Q: What does r²SCAN give for Te substituting for O at the I1 intrinsic stacking fault on (0001) in ZnO (P6_3mc) (defect charge of 0)?
A: The Bader charge of Te (on the site nearest the fault plane) is -0.65 e, the distance from Te to its nearest atom (on the site nearest the fault plane) is 2.471 Å, the Bader charge of Te (far from the fault) is -0.66 e, the distance from Te to its nearest atom (far from the fault) is 2.472 Å and the relaxation volume (far from the fault) is 21.0 Å³.

Task: estimate the r²SCAN+rVV10 result for an m-ZrO2 (011) slab in vacuum (P21/c, 8 cation layers) (after adsorption of 4 H2O per 38 Å² on each of the two surfaces) (remark: not checked against measurements; some molecules are loosely bound and turn easily; sensitive to the arrangement of H).
Answer: magnitude of the difference between its faces' vacuum levels 0.01 eV and change in ionisation energy from the bare film (from the bulk band edge, mean of both faces) -0.95 eV

Task: estimate the LAK + defect scattering theory result for H in an interstitial position (H_i) in TiSi2 (Cmcm) (remark: not checked against measurements).
Answer: residual resistivity in the dilute limit (averaged over directions) 4.00 μΩ cm per at.%

Task: estimate the r²SCAN result for the O–Si complex (O_N–Si_N) in beta-Si3N4 (P6_3/m) (charge 0, on the N site with 3 Si at 1.73 to 1.74 Å, atom: O with 3 Si at 1.70 to 1.92 Å, part of the defect).
Answer: Bader charge of O (ground state) -1.69 e

Task: estimate the ωB97X-D3(BJ) result for the gas-phase reaction Zr(N(CH3)2)4 + SiH3NHSiH3 → Zr(N(SiH3)2)(N(CH3)2)3 + HN(CH3)2 (second reactant: a molecular model of an imide bridge; surface modeled: silicon nitride).
Answer: Zr-N distance (reacting bond in the first reactant) 2.05 Å, Zr-N Mayer bond order (reacting bond in the first reactant) 0.90, Hirshfeld charge on the Zr in the first reactant 0.67 e, H-N distance (reacting bond in the second reactant) 1.01 Å and H-N Mayer bond order (reacting bond in the second reactant) 0.91

Task: estimate the HSE06 result for Tc incorporated on the Ga sublattice in gallium nitride (minimum-energy configuration at every charge state) (remark: not checked against measurements).
Answer: change in formation energy at a hydrostatic volume change of -1.5% (charge 0) 71 meV, change in formation energy at a hydrostatic volume change of +1.5% (charge 0) -68 meV, change in formation energy at -2% biaxial strain in the (001) plane (charge 0) 193 meV, change in formation energy at +2% biaxial strain in the (001) plane (charge 0) -190 meV, change in formation energy at -1% strain under uniaxial stress along [100] in the most favourable orientation (charge 0) 32 meV and change in formation energy at +1% strain under uniaxial stress along [100] in the most favourable orientation (charge 0) -34 meV

Q: What does PBEsol (partly with r²SCAN force constants) + T-matrix and Boltzmann transport give for Mo on B's site in BN (F-43m) (charge +1, 2 unpaired electrons, no free-carrier scattering, 1e20 defects/cm³) (remark: the same calculation in r2SCAN missed its lab check on dopants that give free carriers; the defect's scattering is probably a little low; leaves out scattering by the defect's spin or reorientation; from a small supercell, whose images affect the defect strongly)?
A: The mean phonon-defect scattering rate (3 THz) is 8.3 ns⁻¹, the mean phonon-defect scattering rate (4 THz) is 750 ns⁻¹, the mean phonon-defect scattering rate (6 THz) is 55 ns⁻¹, the mean phonon-defect scattering rate (8 THz) is 43 ns⁻¹, the mean phonon-defect scattering rate (12 THz) is 78 ns⁻¹ and the mean phonon-defect scattering rate (16 THz) is 110 ns⁻¹.

Task: estimate the r²SCAN+rVV10 result for the band of the bend of NH bonded to three Al (the lower in wavenumber of 2 such; one mode per cell) at the reacting site before the step N-H* + Hf(NEtMe)4 → N-Hf(NEtMe)3* + HNEtMe on AlN(10-10) surface with each top-layer Al capped by one NH2 and each top-layer N by one H (supercell cross-section 0.9 nm²) (remark: not checked against measurements).
Answer: infrared intensity (per cell, field normal to the surface) 0.8 km/mol

Q: What does PBEsol give for the Cu(111)/Rh(111) interface between fcc Cu and fcc Rh (from bottom to top, interface supercell of 16:13 surface cells, strain no more than 2.2%, close-packed rows 14° off those of the crystal before) (remark: the same calculation in r2SCAN missed its lab check; an idealized interface)?
A: The work of adhesion (between the lower Cu and the upper Rh) is 3.59 J/m².

Q: What does r²SCAN+rVV10 give for one triplet O2 molecule in organosilicate glass (SiCOH) with one methyl group to each Si (modelled as Si22C22O33H66) (at one cell's bottleneck, centred 1.68 Å from the nearest atom of the undisturbed glass, closest contact O to H 2.18 Å, at the transition state) (remark: the glass is a bond-switching model; the search can miss sites where the gas takes an electron or reacts; what the saddle joins is unconfirmed; the barrier is only a lower bound for its path; a lower path may be missing; the top is approximate, as no saddle converged)?
A: The Bader charge of the molecule is -0.04 e, the share of the free molecule's spin that stays on it is 0.98, the bond length in the molecule is 1.224 Å, the largest displacement of an atom of the glass is 1.53 Å and the strain energy of the glass is 0.28 eV.

Q: What does rev-vdW-DF2 give for a 5-atom zinc nucleus on the surface of monolayer WSe2 (no reaction with the surface) (remark: the same calculation in r2SCAN+rVV10 missed its lab check; a larger cell may hold a lower, longer shape)?
A: The energy of the heaped or upright form less the flat-lying form is 0.01 eV.

Task: estimate the transition-state theory on r²SCAN+rVV10 result for the reaction Si-H + HF → Si-F + H2 of one molecule with one Si-H bond in hydrogenated amorphous silicon, with 10% H (modelled as H12Si108) (at one 1.5 Å bond picked for a low product, with the attacked Si bonded to 1 H and 3 Si, and the leaving H to 1 Si) (remark: not checked against measurements; a learned potential made the glass; some cells of the glass have a lower form; no tunnelling or back reaction).
Answer: log10 of the rate per bond in s⁻¹ (in equilibrium with the gas at 1 bar, 400 °C) -1.7 and log10 of the rate per bond in s⁻¹ (in equilibrium with the gas at 1 bar, 900 °C) 1.8